First-principles data

Compound  Space group  Case  Method  Work function [eV]
Nb-Pd compound NbPd2  -  (110) thin film, thickness ≈ 9 Å, Ti substituted for the outermost Nb  HSE06  4.31
LaPd4Sn2  P42/mnm  (001) surface, 8.5 Å film  r2SCAN  4.29